Pt2AuAg (space group #10); DFT-PBE; density of states N(E) averaged over approximately EF ± 0.2 eV: 0.521 states/eV per atom
VHf2NbC4 (space group #47), -3% biaxial strain in the (001) plane; DFT-r2SCAN; density of states N(E) averaged over approximately EF ± 0.2 eV: 0.329 states/eV per atom; half-trace of the in-plane stress tensor (compression negative): -20.32 GPa